1. tetragonal LaNi2Si5 (#99): r2SCAN density 5.34 g/cm³, energy above competing phases 59 meV/atom, cohesive energy 5.06 eV/atom, states at Fermi level 0.24 per eV per atom